- SiOCH model surface of methylated a-SiO2 (2.8 Si-CH3/nm², 1.4 OH/nm²), bis(1-dimethylamino-2-propoxo)copper adsorbed, lateral cell area 1.45 nm², under 10 Pa of gas: transition-state theory on rev-vdW-DF2//r2SCAN+rVV10 (remark: not checked against measurements; one patch of a glass that a learned potential made; the slab may have a lower form) log10 of the equilibrium fractional coverage by the intact molecule, ignoring reactions (250 °C) -3.3
- OH-terminated amorphous HfO2 (6.7 OH nm⁻²), HfCl4 adsorbed on a full inhibitor layer of butyltrihydroxysilane (bound by Si(nBu)(OH)3 + OH* → SiC4H11O3* + H2O; 4.2 per nm²), less one molecule per cell,, lateral cell area 1.19 nm², under 10 Pa of gas: transition-state theory on ωB97M-V//r2SCAN+rVV10 (remark: not checked against measurements; one patch of a glass that a learned potential made; the reference layer relaxed to a lower form; with estimated vibrations) log10 of the equilibrium fractional coverage by the intact molecule, ignoring reactions (250 °C) 0.0
- bare (100) face of TiN, reaction Si2Cl6 → Si(SiCl3)Cl2* + Cl* at a full inhibitor layer of aniline (bound by aniline → C6H6N* + ½ H2; 4.5 per nm²), less one molecule per cell,, lateral cell area 1.78 nm², under 10 Pa of gas: transition-state theory on optB88-vdW//r2SCAN+rVV10 (remark: not checked against measurements; from a constrained structure, not a true saddle; the top may be a constrained point on the way into the layer; with estimated vibrations) Arrhenius activation energy of the reaction from the adsorbed state (400 °C) 0.65 eV, log10 of the rate constant of the reaction from the adsorbed state in s⁻¹ (400 °C) 7.3, log10 of the reverse rate constant in s⁻¹ (400 °C) 1.0, log10 of the forward rate per site in s⁻¹, ignoring the reverse reaction (400 °C) -1.1
- bare Ru(0001) surface, reaction Ru(tmm)(CO)3 → Ru(tmm)(CO)2* + CO* (Ru(tmm)(CO)3 = tricarbonyl(trimethylenemethane)ruthenium) at a full inhibitor layer of 1,2-ethanedithiol (bound by ethanedithiol → C2H5S2* + ½ H2; 3.2 per nm²), surface cell area 1.57 nm²: optB88-vdW//r2SCAN+rVV10 (remark: not checked against measurements; the inhibitors move aside, over an unknown barrier) reaction energy (from the separated reactants to the adsorbed products) -1.35 eV